Computed values

GGA-PBEsol predicts that Mo3V (space group Cmcm) has an elastic Debye temperature of 465.0 K. GGA-PBEsol predicts that TlInSeBr6 (space group I-4) has an elastic Debye temperature of 102.4 K. GGA-PBEsol predicts that KHg2AlS4 (space group I222) has an elastic Debye temperature of 178.7 K. GGA-PBEsol predicts that LiNa2BiBr6 (space group R3) has an elastic Debye temperature of 133.0 K. GGA-PBEsol predicts that CaRuAl2 (space group P4/mmm) has an elastic Debye temperature of 477.8 K. PET-OMAD-S (machine-learned potential) predicts that ordered Sc2Hf0.5Ti0.5Ir3 (space group C2/m) has an elastic Debye temperature of 261.5 K. GGA-PBEsol gives NaLi5Br2I4 (space group Cmmm) an elastic Debye temperature of 210.6 K. MACE-MPA-0 (machine-learned potential) gives CuNbVO6 (space group P1) an elastic Debye temperature of 319.0 K. GGA-PBEsol predicts that AlVO4 (space group C2/m) has an elastic Debye temperature of 716.5 K. MACE-MPA-0 (machine-learned potential) gives NaScCu2Cl6 (space group R-3) an elastic Debye temperature of 211.7 K. DFT-LDA predicts that MgCuP (space group P6_3mc) has an elastic Debye temperature of 432.8 K. GGA-PBEsol predicts that BaVSbO6 (space group P312) has an elastic Debye temperature of 360.5 K. GGA-PBEsol predicts that InAlSe3 (space group Cc) has an elastic Debye temperature of 204.6 K. GGA-PBEsol gives PtSn3S8 (space group R-3m) an elastic Debye temperature of 279.3 K. GGA-PBEsol gives ordered In0.5Al0.25Ga0.25Se (space group C2) an elastic Debye temperature of 127.9 K. GGA-PBEsol predicts that TlGaCl6 (space group R-3) has an elastic Debye temperature of 226.4 K. PET-OMat-S+D3(BJ) (machine-learned potential) gives ordered In0.75Ga0.25As0.5Sb0.5 (space group Cm) an elastic Debye temperature of 219.9 K. GGA-PBEsol predicts that Sc2GaAl2N5 (space group I-4m2) has an elastic Debye temperature of 579.7 K. r²SCAN predicts that SrCa2P2 (space group P-3m1) has an elastic Debye temperature of 332.6 K. PET-OMAD-S (machine-learned potential) gives GaAl5As6 (space group C222) an elastic Debye temperature of 355.2 K. GGA-PBEsol predicts that Li4SrSb2 (space group R-3m) has an elastic Debye temperature of 309.2 K. Stillinger-Weber (force field) gives CdHg2Se3 (space group Cmc2_1) an elastic Debye temperature of 190.9 K. HSE predicts that Pb4GeSn3 (space group P2) has an elastic Debye temperature of 160.1 K. DFT-LDA predicts that SrCa2Te3 (space group P-3m1) has an elastic Debye temperature of 242.8 K.